aqueous cleavage of the Ge-Ge bond of GeH2(GeH3)-GeH3 (a cluster model of germanium) by F⁻ with NH4⁺, direct mechanism with no adduct intermediate, 3 additional explicit waters, preformed etchant complex at 1 mol/L
functional: r2SCAN-D4/SMD//B3LYP-D4
remark: this method missed its lab check
Gibbs energy of the reactant complex relative to the separated reactants (25 °C): 24.6 kJ/mol
Gibbs energy of the first intermediate relative to the separated reactants (with the bond broken and a new group on the center, 25 °C): 139.9 kJ/mol
Gibbs energy of the second intermediate relative to the separated reactants (with the bond broken and a new group on the center, 25 °C): 141.5 kJ/mol
Gibbs energy of the third transition state relative to the separated reactants (H transfer, 25 °C): 144.8 kJ/mol
Gibbs energy of the product complex relative to the separated reactants (25 °C): 70.7 kJ/mol

Si-O bond-breaking step in wet etching of SiO2 (modeled by the Si(OSiH3)3-OSiH3 cluster) by liquid water, 3 additional explicit water molecules, pure water, associative mechanism
functional: r2SCAN-D4/SMD//B3LYP-D4
remark: this method missed its lab check
Gibbs energy of the reactant complex relative to the separated reactants (25 °C): 27.5 kJ/mol
Gibbs energy of the first intermediate relative to the separated reactants (adduct, 25 °C): 58.7 kJ/mol
Gibbs energy of the second intermediate relative to the separated reactants (adduct, 25 °C): 79.2 kJ/mol
Gibbs energy of the product complex relative to the separated reactants (25 °C): 26.3 kJ/mol

the aqueous cleavage of the Si-H bond of SiH2(SiH3)-H (a cluster model of silicon) by F⁻, 3 further explicit waters, etchant at 1 mol/L, associative path
functional: r2SCAN-D4/SMD//B3LYP-D4
remark: this method missed its lab check
Gibbs energy of the reactant complex relative to the separated reactants (25 °C): 28.4 kJ/mol
Gibbs energy of the first transition state relative to the separated reactants (Si-F forms, 25 °C): 60.3 kJ/mol
Gibbs energy of the intermediate relative to the separated reactants (adduct, 25 °C): 56.9 kJ/mol
Gibbs energy of the second transition state relative to the separated reactants (Si-H breaks and H transfer, 25 °C): 96.3 kJ/mol
Gibbs energy of the product complex relative to the separated reactants (25 °C): -13.0 kJ/mol

the aqueous cleavage of the Si-Cl bond of Si(SiH3)3-Cl (a cluster model of silicon after a halogen's etch) by H3PO4, 3 further explicit waters, etchant at 1 mol/L, associative path
functional: ωB97M-V/SMD//B3LYP-D4
remark: this method missed its lab check
Gibbs energy of the reactant complex relative to the separated reactants (25 °C): 23.7 kJ/mol
Gibbs energy of the first transition state relative to the separated reactants (Si-O forms, 25 °C): 25.4 kJ/mol
Gibbs energy of the intermediate relative to the separated reactants (adduct, 25 °C): 15.7 kJ/mol
Gibbs energy of the product complex relative to the separated reactants (25 °C): 22.2 kJ/mol

aqueous oxidation of the Si-Si bond of SiF-Si at a corner of a ten-atom cage cut from silicon and capped with H, as on a (111) face (a cluster model of silicon) by peracetic acid, 3 more waters included explicitly, 1 mol dm⁻³ etchant, oxidation proceeds stepwise
functional: LC-ωPBE-D3(BJ)/SMD//B3LYP-D4
remark: this method missed its lab check
Gibbs energy of the reactant complex relative to the separated reactants (25 °C): 22.6 kJ/mol
Gibbs energy of the intermediate relative to the separated reactants (adduct, 25 °C): 75.4 kJ/mol
Gibbs energy of the second transition state relative to the separated reactants (Si-O forms, Si-Si breaks, O-O breaks and H transfer, 25 °C): 104.0 kJ/mol
Gibbs energy of the product complex relative to the separated reactants (25 °C): -469.9 kJ/mol

the aqueous cleavage of the Si-O bond of Si(OH)3-OGa(OH)2(H2O) (a cluster model of a silicate of Ga) by water, 3 further explicit waters, in pure water, associative path
functional: ωB97M-V/C-PCM//B3LYP-D4
remark: this method missed its lab check; includes the metal's uptake of water; the metal may hold too few waters; forms with a further bridge, which can be much lower, were left out
Gibbs energy of the reactant complex relative to the separated reactants (25 °C): -16.3 kJ/mol
Gibbs energy of the first transition state relative to the separated reactants (Si-O forms, 25 °C): 46.3 kJ/mol
Gibbs energy of the first intermediate relative to the separated reactants (adduct, 25 °C): 44.3 kJ/mol
Gibbs energy of the second transition state relative to the separated reactants (H transfer, 25 °C): 62.0 kJ/mol
Gibbs energy of the second intermediate relative to the separated reactants (adduct, 25 °C): 36.3 kJ/mol
Gibbs energy of the third transition state relative to the separated reactants (Si-O breaks, 25 °C): 45.3 kJ/mol

NH3-mediated Si–O bond hydrolysis in Si(OH)F2–OSiH3 (SiO2 cluster model) in water, with 3 extra explicit water molecules and 1 M etchant, via an associative route
functional: r2SCAN-D4/SMD//B3LYP-D4
remark: this method missed its lab check
Gibbs energy of the reactant complex relative to the separated reactants (25 °C): -12.1 kJ/mol
Gibbs energy of the first transition state relative to the separated reactants (Si-O forms and H transfer, 25 °C): 28.2 kJ/mol
Gibbs energy of the intermediate relative to the separated reactants (adduct, 25 °C): -25.5 kJ/mol
Gibbs energy of the second transition state relative to the separated reactants (Si-O breaks, 25 °C): 26.7 kJ/mol
Gibbs energy of the product complex relative to the separated reactants (25 °C): -6.6 kJ/mol

hydrolytic cleavage of SiF3-CH3 (model cluster for low-k SiOCH) at its Si–C bond with the aid of NH3 in aqueous medium, with 3 extra explicit water molecules and 1 M etchant, via an associative route
functional: ωB97M-V/SMD//B3LYP-D4
remark: this method missed its lab check
Gibbs energy of the reactant complex relative to the separated reactants (25 °C): 30.0 kJ/mol
Gibbs energy of the first transition state relative to the separated reactants (Si-O forms and H transfer, 25 °C): 35.8 kJ/mol
Gibbs energy of the intermediate relative to the separated reactants (adduct, 25 °C): -12.7 kJ/mol
Gibbs energy of the second transition state relative to the separated reactants (Si-O forms, Si-C breaks and H transfer, 25 °C): 131.3 kJ/mol
Gibbs energy of the product complex relative to the separated reactants (25 °C): -114.2 kJ/mol

aqueous-phase cleavage of the SiH2-Si backbond by HF on an edge of the H-capped Si10 cage model of Si(100), 3 extra explicit H2O, [etchant] = 1 M, direct route, no adduct
functional: PBE0-D3(BJ)/SMD//B3LYP-D4
remark: this method missed its lab check
Gibbs energy of the reactant complex relative to the separated reactants (25 °C): 25.0 kJ/mol
Gibbs energy of the transition state relative to the separated reactants (Si-F forms, Si-Si breaks and 3 H transfers, 25 °C): 114.3 kJ/mol
Gibbs energy of the product complex relative to the separated reactants (25 °C): 0.8 kJ/mol

aqueous cleavage of the Si-O bond of Si(CH2NH2)(OH)2-OSiH3 (a cluster model of a low-k film or a silane's monolayer) by HF, with 3 extra explicit water molecules and 1 M etchant, via an associative route
functional: ωB97M-V/C-PCM//B3LYP-D4
remark: this method missed its lab check
Gibbs energy of the reactant complex relative to the separated reactants (25 °C): -71.0 kJ/mol
Gibbs energy of the first transition state relative to the separated reactants (Si-F forms, 25 °C): -42.4 kJ/mol
Gibbs energy of the intermediate relative to the separated reactants (adduct, 25 °C): -58.5 kJ/mol
Gibbs energy of the second transition state relative to the separated reactants (Si-O breaks, 25 °C): -23.6 kJ/mol
Gibbs energy of the product complex relative to the separated reactants (25 °C): -48.0 kJ/mol

aqueous cleavage of the Hf-O bond of Hf(OH)3-OY(OH)2(H2O) (a cluster model of doped or mixed HfO2) by HF with H3O⁺, route starting with metal binding of the new group, in 1 M pre-associated etchant with 3 extra explicit solvent waters
functional: PBE0-D3(BJ)/SMD//B3LYP-D4
remark: this method missed its lab check; includes the metal's uptake of water; the metal may hold too few waters; forms with a further bridge, which can be much lower, were left out
Gibbs energy of the reactant complex relative to the separated reactants (25 °C): -170.7 kJ/mol
Gibbs energy of the first transition state relative to the separated reactants (Hf-F forms, 25 °C): -135.3 kJ/mol
Gibbs energy of the first intermediate relative to the separated reactants (with the bond whole and a new group other than water on the metal, 25 °C): -199.6 kJ/mol
Gibbs energy of the second transition state relative to the separated reactants (2 H transfers, 25 °C): -162.5 kJ/mol
Gibbs energy of the second intermediate relative to the separated reactants (with the bond whole and a new group other than water on the metal, 25 °C): -168.2 kJ/mol
Gibbs energy of the third transition state relative to the separated reactants (Hf-O breaks, 25 °C): -164.6 kJ/mol

the aqueous cleavage of the Si-H bond of SiH2(GeH3)-H (a cluster model of SiGe) by F⁻, 3 further explicit waters, etchant at 1 mol/L, associative path
functional: ωB97M-V/C-PCM//B3LYP-D4
remark: this method missed its lab check
Gibbs energy of the reactant complex relative to the separated reactants (25 °C): 42.3 kJ/mol
Gibbs energy of the first transition state relative to the separated reactants (Si-F forms, 25 °C): 47.1 kJ/mol
Gibbs energy of the intermediate relative to the separated reactants (adduct, 25 °C): 36.5 kJ/mol
Gibbs energy of the second transition state relative to the separated reactants (Si-H breaks and H transfer, 25 °C): 112.5 kJ/mol
Gibbs energy of the product complex relative to the separated reactants (25 °C): -33.4 kJ/mol

Si–N bond-breaking reaction of Si(NHSiH3)3-NH2 (a cluster representing silicon nitride) with HF and acetic acid in water, reactants plus 3 explicit H2O, preformed etchant complex conc. 1 M, associative mechanism
functional: r2SCAN-D4/SMD//B3LYP-D4
remark: this method missed its lab check
Gibbs energy of the reactant complex relative to the separated reactants (25 °C): -16.7 kJ/mol
Gibbs energy of the first transition state relative to the separated reactants (Si-F forms, 25 °C): 7.0 kJ/mol
Gibbs energy of the intermediate relative to the separated reactants (adduct, 25 °C): -48.9 kJ/mol
Gibbs energy of the second transition state relative to the separated reactants (Si-N breaks, 25 °C): -18.2 kJ/mol
Gibbs energy of the product complex relative to the separated reactants (25 °C): -74.1 kJ/mol

wet-etch step in which aqueous HF2⁻ cleaves the Si-Si bond of SiH2-SiH2 in the SiH2(SiH2)3 ring representing amorphous silicon, with 3 extra explicit water molecules and 1 M etchant, via an associative route
functional: ωB97M-V/SMD//B3LYP-D4
remark: this method missed its lab check
Gibbs energy of the reactant complex relative to the separated reactants (25 °C): 21.4 kJ/mol
Gibbs energy of the first transition state relative to the separated reactants (Si-F forms, 25 °C): 55.3 kJ/mol
Gibbs energy of the first intermediate relative to the separated reactants (adduct, 25 °C): 46.1 kJ/mol
Gibbs energy of the second transition state relative to the separated reactants (Si-Si breaks, 25 °C): 55.3 kJ/mol
Gibbs energy of the second intermediate relative to the separated reactants (with the bond broken and a new group on the center, 25 °C): 37.8 kJ/mol
Gibbs energy of the product complex relative to the separated reactants (25 °C): -118.5 kJ/mol

aqueous-phase Si–O bond scission in the SiO2 model cluster Si(OH)F2-OSiH3 by H2O with the assistance of ethylenediamine (EDA), with 3 extra explicit water molecules and 1 M etchant, via an associative route
functional: PBE0-D3(BJ)/SMD//B3LYP-D4
remark: this method missed its lab check
Gibbs energy of the reactant complex relative to the separated reactants (25 °C): -22.8 kJ/mol
Gibbs energy of the first transition state relative to the separated reactants (Si-O forms and H transfer, 25 °C): 9.8 kJ/mol
Gibbs energy of the intermediate relative to the separated reactants (adduct, 25 °C): -10.9 kJ/mol
Gibbs energy of the second transition state relative to the separated reactants (Si-O breaks, 25 °C): 10.2 kJ/mol
Gibbs energy of the product complex relative to the separated reactants (25 °C): -30.5 kJ/mol

aqueous cleavage of the Si-O bond of Si(OSi(OH)3)2F-OSi(OH)3 (a cluster model of SiO2) by OH⁻, with 3 extra explicit water molecules and 1 M etchant, via an associative route
functional: LC-ωPBE-D3(BJ)/SMD//B3LYP-D4
remark: this method missed its lab check
Gibbs energy of the reactant complex relative to the separated reactants (25 °C): -47.3 kJ/mol
Gibbs energy of the first transition state relative to the separated reactants (Si-O forms and H transfer, 25 °C): 6.9 kJ/mol
Gibbs energy of the intermediate relative to the separated reactants (adduct, 25 °C): -34.5 kJ/mol
Gibbs energy of the second transition state relative to the separated reactants (Si-O breaks, 25 °C): -7.5 kJ/mol
Gibbs energy of the product complex relative to the separated reactants (25 °C): -36.7 kJ/mol